Computed values

O atom loss from gaseous AsOCl₂ to form AsCl₂ by B2GP-PLYP-D3(BJ)//ωB97X-D3(BJ) (remark: not checked against measurements) -> energy required to break the bond at T = 0 K 3.13 eV